Crystal; Space group; Case; Functional; Mean nearest-neighbour distance [angstrom]; Film thickness t from the outermost nuclear positions [angstrom]; Shortest interatomic contact [angstrom]
(11-20)-oriented omega-phase titanium surface; -; 11.4 Å slab; DFT (PBE); 2.669; 9.054; 2.583
(11-20)-oriented Cd2AsCl surface; P3m1; 4.5 Å slab; DFT (PBE); 2.564; 3.347; 2.536
(010)-oriented Al3CuTi2 surface; Cm; 7.7 Å slab; DFT (PBE); 2.625; 6.002; 2.557
(010)-oriented ordered GaP0.8As0.2 surface; Cm; 3.9 Å slab; DFT (PBE); 2.324; 2.768; 2.308
(11-20)-oriented GaScO3 surface; R3c; 7.7 Å slab; DFT (PBEsol); 1.901; 6.799; 1.812
ZnGeN2 (zinc germanium dinitride); R3m; (11-20) facet, 9.7 Å slab; DFT (PBE); 1.866; 8.662; 1.757
CdZnS2; P3m1; (11-20) surface, 9.8 Å film; DFT (PBEsol); 2.361; 8.636; 2.228
InN; F-43m; (110) surface, 12.5 Å film; DFT (r2SCAN); 2.133; 10.70; 2.063